Calculated properties

## AuDyPt in Pnma
r2SCAN meta-GGA results
D<sub>calc</sub>: 15.12 g/cm³
energy above the convex hull of competing phases: 27 meV per atom
total density of states (TDOS) at E<sub>F</sub>: 0.36 per eV per atom